According to LDA, a film with its surfaces parallel to the (0001) planes of TaAlSi (~11 Å thick, outermost Al replaced by In) has a vacuum work function of 4.42 eV.

At the MS-PBEl level, the (100) surface of Ag2Al in P4/nmm (7.1 Å film) (remark: doubtful: it includes the strain energy of another functional's geometry) shows a surface energy σ of 1.00 J m-2.

At the r²SCAN level, the (11-20) facet of SrLaPd2As2 in P-3m1 (4.3-Å-thick slab) shows a mean nearest-neighbour distance of 2.631 angstrom, a vertical distance between the film's topmost and bottommost nuclei of 2.235 angstrom and a shortest interatomic distance of 2.443 angstrom.

According to LDA, the (110) facet of Sr4O3F2 in C2/m (10.2-Å-thick slab) (remark: doubtful: it includes the strain energy of another functional's geometry) has a surface energy σ of 1.23 J m-2.

According to r²SCAN, SrMgPdZn in R3m has a cell length a of 4.576 angstrom and a lattice parameter c of 16.21 angstrom.

According to r²SCAN, a neutral Ru-on-Au antisite defect in Y3RuAu2 in P4/mmm (24-atom simulation cell) has an average DOS within approximately ±0.4 eV of the Fermi level of 0.493 states/eV per atom.

According to SevenNet-l3i5 (machine-learned potential), NiIr2Si2 in C2/m has a volume per atom of 13.9 Å³ per atom.

According to PET-OMat-S (machine-learned potential), FeCo3N4 in P-43m (remark: doubtful: the cell and its end members may not have kept one structure) has a mixing energy relative to CoN and FeN in the F-43m structure of -11.37 meV atom⁻¹.